Crystal	Space group	Method	Result
Na2MgC2O6	R-3, rhombohedral	r2SCAN	shear modulus 41 GPa; Young's modulus 105 GPa
sodium octafluoroprotactinate(V) (Na3PaF8)	I4/mmm, tetragonal	r2SCAN	formation energy -3.6 eV per atom
Al2Ga2Mn3	Cmmm, orthorhombic	r2SCAN	largest atomic moment 3.23 μB; magnetisation 0.38 T; size of the spin polarisation at Fermi level 1 %; lead of parallel spins over the best other order -36 meV per magnetic atom
Mo2VO6	P42/mnm, tetragonal	r²SCAN+U	largest atomic moment 1.14 μB; magnetisation 0.59 T; size of the spin polarisation at Fermi level 100 %; lead of parallel spins over the best other order 17 meV per magnetic atom